compound; space group; case; lab value; method; remark; result
AlMgGd3S7; P6_3, hexagonal; at 300 K; -; r²SCAN; -; "cubic force at classical thermal amplitudes (% of harmonic) 17; percentage contribution of four-phonon processes to the scattering of heat-carrying phonons 5; Wigner coherence term as a percentage of total κL 11"
EuB2O4; Pbcn, orthorhombic; -; -; r²SCAN; without LO-TO splitting; highest-frequency Γ mode without LO–TO splitting 1574 cm^-1
SmTlS2; R-3m, rhombohedral; conduction electrons; -; HSE06; -; "S (300 K, doping 1e+18 cm⁻³) -640 uV/K; S (300 K, doping 1e+19 cm⁻³) -442 uV/K; S (300 K, doping 1e+20 cm⁻³) -249 uV/K; S (300 K, doping 1e+21 cm⁻³) -83 uV/K"
chalcopyrite CdGeP2; -; at 600 K; -; r²SCAN; -; "50% thermal conductivity accumulation frequency 38 cm^-1; 90% thermal conductivity accumulation frequency 97 cm^-1"
Mg2CaP2; P-3m1, trigonal; -; -; HSE06; -; "ε_inf 6.91; refr. index 2.63; birefringence 0.052; below-gap reflectance 0.201; optical polarizability 17.1 Å³ per formula unit"
Nb5YK2O15; Cmmm, orthorhombic; -; -; r²SCAN; has imaginary modes; "most imaginary phonon frequency -211 cm^-1; frequency of the highest phonon mode 949 cm^-1; highest LO phonon frequency at Γ 923 cm^-1"
Ba3P6O6N8; P-3, trigonal; -; -; r²SCAN; without LO-TO splitting; highest-frequency Γ mode without LO–TO splitting 1228 cm^-1
Ca3Si2P4; P2_1/c, monoclinic; conduction electrons; -; r²SCAN + spin-orbit coupling; The undoped crystal's own electrons and holes change the coefficient by 10 μV/K or more up to 10¹⁸ per cm³ at 900 K, and the second set's often at heavier doping and lower temperature too. Those values hang on the gap, and on giving electrons and holes the same relaxation time. r2SCAN usually makes a gap too narrow. HSE06 gives these bands a gap of 1.52 eV; "S (900 K, doping 1e+18 cm⁻³) -656 uV/K; S (900 K, doping 1e+19 cm⁻³) -469 uV/K; S (900 K, doping 1e+20 cm⁻³) -274 uV/K; S (900 K, doping 1e+21 cm⁻³) -98 uV/K"
NiNdP; P6_3/mmc, hexagonal; -; -; r²SCAN; -; resistivity ρ at 300 K 49.0 μΩ-cm
BaAg2SnSe4; I222; electrons; -; r²SCAN + spin-orbit coupling; The undoped crystal's own electrons and holes change the coefficient by 10 μV/K or more up to 10¹⁸ per cm³ at 600 K and up to 10¹⁹ at 900 K, and the second set's often at heavier doping and lower temperature too. Those values hang on the gap, and on giving electrons and holes the same relaxation time. r2SCAN usually makes a gap too narrow. HSE06 gives these bands a gap of 0.88 eV; "S (300 K, doping 1e+18 cm⁻³) -335 uV/K; S (300 K, doping 1e+19 cm⁻³) -154 uV/K; S (300 K, doping 1e+20 cm⁻³) -58 uV/K; S (300 K, doping 1e+21 cm⁻³) -50 uV/K"
Ga3Pb3SbSi2O14; P321, trigonal; -; -; r²SCAN; -; "distance between the nearest silicon and oxygen atoms 1.60 Å; distance between the nearest gallium and oxygen atoms 1.84 Å; distance between the nearest antimony and oxygen atoms 1.98 Å; distance between the nearest lead and oxygen atoms 2.50 Å"
NaNbO2F2; P21/c; -; -; r²SCAN; -; "Na-projected mean phonon frequency 182 cm^-1; Nb-projected mean phonon frequency 263 cm^-1; O-projected mean phonon frequency 434 cm^-1; F-projected mean phonon frequency 286 cm^-1"
MoS2; P-6m2, hexagonal; -; MoS2 (2H, P63/mmc): static permittivity = 6.28 (along c, infrared reflectivity); r²SCAN and r²SCAN+rVV10; -; εs 11.2
α-AuSe; -; -; -; HSE06 + spin-orbit coupling; -; "intrinsic Seebeck coefficient along the direction of highest electrical conductivity at 300 K -14 uV/K; intrinsic Seebeck coefficient along the direction of highest electrical conductivity at 600 K -16 uV/K; intrinsic Seebeck coefficient along the direction of highest electrical conductivity at 900 K -17 uV/K; undoped Seebeck coefficient along the second-best conducting direction at 300 K -21 uV/K; undoped Seebeck coefficient along the second-best conducting direction at 600 K -30 uV/K; undoped Seebeck coefficient along the second-best conducting direction at 900 K -35 uV/K"
erniggliite (SnTl2As2S6); -; -; -; r²SCAN and r²SCAN+rVV10; -; wavenumber of the highest-lying longitudinal polar phonon 406 cm^-1
SnBaS3; Pnma, orthorhombic; free holes; -; HSE06 + spin-orbit coupling; -; "S (900 K, doping 1e+18 cm⁻³) 720 uV/K; S (900 K, doping 1e+19 cm⁻³) 522 uV/K; S (900 K, doping 1e+20 cm⁻³) 324 uV/K; S (900 K, doping 1e+21 cm⁻³) 135 uV/K"
AuLaBaTe2S; Cmcm, orthorhombic; -; -; r²SCAN and r²SCAN+rVV10; has imaginary modes; "ε_inf 8.21; refr. index 2.86; birefringence 0.066; below-gap reflectance 0.233; optical polarizability 30.7 Å³ per formula unit; wavenumber of the highest-lying longitudinal polar phonon 235 cm^-1"
RuCa3O6; P2_1/c, monoclinic; -; -; HSE06; -; "ε_inf 5.77; refr. index 2.40; birefringence 0.230; below-gap reflectance 0.170; optical polarizability 18.5 Å³ per formula unit"
AuMg2Sr; Cmcm, orthorhombic; -; -; r²SCAN; -; "rms displacement u_rms of Au along [100] at T = 298 K 0.104 Å; b-axis RMS displacement of Au at 298 K 0.113 Å; u_rms of Au along c at 298 K 0.109 Å"
SrBaS2; P4/nmm, tetragonal; at 600 K; -; r²SCAN+rVV10; -; "median mean free path Λ of thermal energy carriers 21 nm; median speed of heat-carrying phonons 2.2 km/s; median relaxation time of heat-carrying phonons 9.3 ps"
InSbSe; Cm; electrons; -; HSE06 + spin-orbit coupling; -; "S (600 K, doping 1e+18 cm⁻³) -423 uV/K; S (600 K, doping 1e+19 cm⁻³) -233 uV/K; S (600 K, doping 1e+20 cm⁻³) -107 uV/K"
TlIn3S5; C2/m; -; -; r²SCAN; -; wavenumber of the highest-lying longitudinal polar phonon 347 cm^-1
La3InO6; Cmc21; -; -; r²SCAN; -; "elastic stiffness constant C44 38.1 GPa; elastic stiffness constant C55 37.1 GPa; elastic stiffness constant C66 36.0 GPa"
BeGeSb2; I-42d, tetragonal; free holes; -; r²SCAN + spin-orbit coupling; The undoped crystal's own electrons and holes change the coefficient by 10 μV/K or more up to 10¹⁹ per cm³ at 300 K, up to 10¹⁹ at 600 K and up to 10²⁰ at 900 K, and the second set's often at heavier doping and lower temperature too. Those values hang on the gap, and on giving electrons and holes the same relaxation time. r2SCAN usually makes a gap too narrow. HSE06 gives these bands a gap of 0.36 eV; "S (600 K, doping 1e+18 cm⁻³) 32 uV/K; S (600 K, doping 1e+19 cm⁻³) 84 uV/K; S (600 K, doping 1e+20 cm⁻³) 120 uV/K"